According to r2SCAN+rVV10, the reaction [C5H7O2]* + Ru(dmbd)(CO)3 → [C5H7O2]Ru(dmbd)(CO)2* + CO (Ru(dmbd)(CO)3 = tricarbonyl(2,3-dimethylbutadiene)ruthenium) at a full inhibitor layer of acetylacetone (enol) (bound by Hacac → C5H7O2* + ½ H2; 2.5 per nm²), less one molecule per cell, on clean Ru(0001) (1.57 nm² cell) (remark: not checked against measurements; from a constrained structure, not a true saddle; the products lie above the transition state; the top may be a constrained point on the way into the layer) has a transition-state energy (relative to the separated reactants) of -0.46 eV.

At the r2SCAN+rVV10 level, the reaction [C7H7N]H* + HfCl4 → [C7H7N]HfCl3* + HCl at a full inhibitor layer of p-toluidine (bound by toluidine → C7H8N* + ½ H2; 2.0 per nm²) on clean W(110) (1.48 nm² cell) (remark: not checked against measurements) shows a transition-state energy (relative to the separated reactants) of 0.47 eV, an activation barrier (from the adsorbed state) of 1.87 eV, a reaction energy (from the separated reactants to the adsorbed products) of 0.38 eV and a reaction energy (from the separated reactants to the separated products) of 0.70 eV.

According to optB88-vdW//r2SCAN+rVV10, the reaction [C7H5O2]* + Ru(tmm)(CO)3 → [C7H5O2]Ru(tmm)(CO)2* + CO (Ru(tmm)(CO)3 = tricarbonyl(trimethylenemethane)ruthenium) at a full inhibitor layer of benzoic acid (bound by PhCOOH + NH2* → C7H5O2* + NH3; 4.3 per nm²) on amorphous Si3N4 with 4.3 NH2 and 4.3 NH per nm² (1.16 nm² cell) (remark: not checked against measurements; from a constrained structure, not a true saddle; its edge-sharing tetrahedra may be unusually reactive; one patch of a glass that a learned potential made; the slab has a lower form) has a transition-state energy (relative to the separated reactants) of 4.84 eV and an activation barrier (from the adsorbed state) of 5.52 eV.

At the rev-vdW-DF2 on r2SCAN+rVV10 geometries level, the reaction Al-O + H2O → Al-OH + H-O of one molecule with one Al-O bond in amorphous Al2O3 network (at one 1.78 Å bond picked as typical, with the attacked Al bonded to 5 O, and the leaving O to 3 Al at angles of 129° and 136° to the bond) (remark: barely checked against measurements; a learned potential made the glass; other bonds change too; probably about 0.2 eV too low, to judge by coupled cluster on molecules; the search is unsure in glasses with a metal; the attacked bond doesn't fully break; a higher saddle may lie on the way) shows a transition-state energy (relative to the free gas and the empty glass) of 1.82 eV.

According to optB88-vdW//r2SCAN+rVV10, the reaction [C5H9O2]* + MoCl5 → Cl* + [C5H9O2]MoCl4 at a full inhibitor layer of pivalic acid (bound by tBuCOOH + OH* → C5H9O2* + H2O; 2.8 per nm²), less one molecule per cell, on non-crystalline SiO2 with 4.1 surface OH groups per square nanometer (1.45 nm² cell) (remark: not checked against measurements; a higher saddle may lie on the way; an unconfirmed saddle; one patch of a glass that a learned potential made; the slab has a lower form) has a transition-state energy (relative to the separated reactants) of 1.12 eV and an activation barrier (from the adsorbed state) of 2.32 eV.

At the r2SCAN+rVV10 level, the reaction [C4H10N]* + HfCp(NMe2)3 → NMe2* + [C4H10N]Hf(C5H5)(NMe2)2 (HfCp(NMe2)3 = (cyclopentadienyl)tris(dimethylamido)hafnium) at a full inhibitor layer of butylamine (bound by BuNH2 → C4H10N* + ½ H2; 6.1 per nm²) on bare Cu(111) (1.48 nm² cell) (remark: not checked against measurements; a surface atom is drawn up, over an unknown barrier; an inhibitor lifts off the surface, over an unknown barrier; from a constrained structure, not a true saddle) shows a transition-state energy (relative to the separated reactants) of 2.76 eV and an activation barrier (from the adsorbed state) of 3.24 eV.

At the optB88-vdW//r2SCAN+rVV10 level, the reaction RuCp2 → C10H9Ru* + H* (by C-H scission, with the H going to the surface's N; RuCp2 = bis(cyclopentadienyl)ruthenium) at a full inhibitor layer of acetylacetone (enol) (bound by Hacac → C5H7O2* + ½ H2; 3.4 per nm²) on bare TiN(100) (1.78 nm² cell) (remark: not checked against measurements; from a constrained structure, not a true saddle) shows a transition-state energy (relative to the separated reactants) of 5.05 eV, an activation barrier (from the adsorbed state) of 5.76 eV and a shift of the transition-state energy by the inhibitor (inhibited less uninhibited surface, each at its best site) of 4.74 eV.

At the rev-vdW-DF2//r2SCAN+rVV10 level, the reaction MoCl5 → MoCl4* + Cl* at a full inhibitor layer of butanethiol (bound by BuSH + OH* → C4H9S* + H2O; 5.7 per nm²) on wurtzite CoO(0001) with 5.7 bridging OH per nm² (a model of cobalt's native oxide) (1.40 nm² cell) (remark: not checked against measurements; a higher saddle may lie on the way; a surface atom is drawn up, over an unknown barrier; from a constrained structure, not a true saddle; its electronic state is in doubt; the top may be a constrained point on the way into the layer; this method nearly closes the oxide's gap) shows a transition-state energy (relative to the separated reactants) of 1.47 eV and a shift of the transition-state energy by the inhibitor (inhibited less uninhibited surface, each at its best site) of 5.20 eV.